Calculated properties

crystal  system  theory  remark  result
clean TiN(100)  surface Ti atom (bonded to 5 N, and to S of the adsorbate; level with the adsorbate-free surface's top heavy atom; one of 2 alike) beside reacted SF4 (split into FS (on Ti) and 3 × F (on Ti)), areal coverage of 0.86 per square nanometer  r2SCAN ΔSCF on r2SCAN+rVV10 geometries  its lab check passed, but had no case like this; its calibration, in a metal, may not carry over; other products may be lower  Ti 2p3/2 core-level binding energy (CLBE, Fermi-level reference, aligned to one measured peak) 454.99 eV
hydroxyl-covered anatase TiO2(001) with a terminal OH density of 4.7 × 10¹⁴ cm⁻²  surface Ti atom (bonded to 5 O, and to N of the adsorbate; 1.6 Å below the adsorbate-free surface's top heavy atom) beside intact adsorbed 1,2,4-triazole, areal coverage of 0.78 per square nanometer  HSE06 ΔSCF on r2SCAN+rVV10 geometries  the real surface's full reconstruction is left out; its calibration, in a metal, may not carry over; less sure for a transition metal in a compound  E_B(Ti 2p3/2) (adsorbate-free surface E_vac = 0, calibrated to one experimental line) 463.84 eV